Simulation summary

Hf2RePt (Cmmm, no. 65); r2SCAN meta-GGA; mean atomic volume 17.7 Å^3/atom
Pd2Ge (P31m), Pb substituting for Ge (site 1 of 2), 1 in 9; DFT-LDA (remark: doubtful: it includes the strain energy of another functional's geometry); substitutional energy 1.90 eV
Ti8Nb (I4/mmm, no. 139), (001) slab, 8.0 Å thick film; vdW-DF2 (remark: doubtful: it includes the strain energy of another functional's geometry); surface energy σ 1.48 J m-2
AuCu2Zn (P4/mmm, no. 123), point defect In_Zn, 1 out of 8; HSE06 hybrid DFT; mean density of states in a window of roughly ±0.4 eV centred on EF 0.243 states/eV per atom
K2VBr6 (Fm-3m, no. 225), (111) slab, 17.6 Å thick film; HSE06 hybrid DFT; ionisation energy 6.80 eV
Ti3TaRu2 (P4/mmm), neutral Ru-on-Ti antisite (8-fold site), 24-atom cell; r2SCAN meta-GGA; average outward displacement of the defect's nearest neighbors 0.029 angstrom; maximum atomic displacement in the host lattice 0.050 angstrom
Cu3Au-type VIr3, (311) slab, 6.9 Å thick film; HSE12s; electron work function 4.74 eV
Ag8As (I4/mmm, no. 139); r2SCAN meta-GGA; a 8.708 angstrom; cell length c 4.147 angstrom
CsKMgPb (P21/m, no. 11), point defect Li_Mg, 1 out of 8; r2SCAN meta-GGA; a 7.111 angstrom; b 6.662 angstrom; cell length c 7.771 angstrom; average distance from the impurity site to the 2 nearest atoms 2.817 angstrom; per-atom volume change ΔV/V0 -0.225 %
Sr2Pd4As3 (I-4m2, no. 119), (100) slab, 4.3 Å thick film; SCAN+rVV10 (remark: doubtful); mean density of states in a window of roughly ±0.2 eV centred on EF 0.676 states/eV per atom
Ca2H3F (Pmc21, no. 26); N12; mean atomic volume 11.8 Å^3/atom
Y3Zn11 (C2/m, no. 12); HSE06 hybrid DFT; mean density of states in a window of roughly ±0.4 eV centred on EF 0.358 states/eV per atom
Al7P3As4 (R3m), neutral As-on-Al antisite (site 1 of 7), 42-atom cell; HSE06 hybrid DFT; theoretical widest DOS gap near the Fermi level EF 0.738 eV; theoretical E_LUMO − E_HOMO 0.610 eV
Ba2RuInO6 (Fm-3m, no. 225), point defect Hg_In, 1 out of 4; r2SCAN+rVV10 (remark: not the ground state); net spin magnetic moment per cell 11 μ_B; maximum local spin moment 1.760 μ_B
Y2Pt2In3 (C2/m); DFT-LDA; mean density of states in a window of roughly ±0.2 eV centred on EF 0.715 states/eV per atom
CuGe3As4 (Pmn21, no. 31), (110) slab, 10.4 Å thick film; HSE06 hybrid DFT (remark: doubtful: it includes the strain energy of another functional's geometry); surface energy σ 0.41 J m-2